First-principles data

Within r2SCAN with independent particles and HSE06's gap, where absorption reaches 1 per μm, InAlSiS4 (I222) (remark: by direct transitions alone, 0.05 eV above the indirect gap) is found to have a threshold energy hν for an absorption coefficient of 1 per micron of 3.58 eV.